compound & symmetry & functional & 4d-projected local density of states at the Fermi level per eV per palladium atom & 4d-projected local density of states at the Fermi level per eV per silver atom \\
\hline
MgPd$_6$Ag$_3$ intermetallic & P2$_1$/m & r2SCAN & 0.58 & 0.066 \\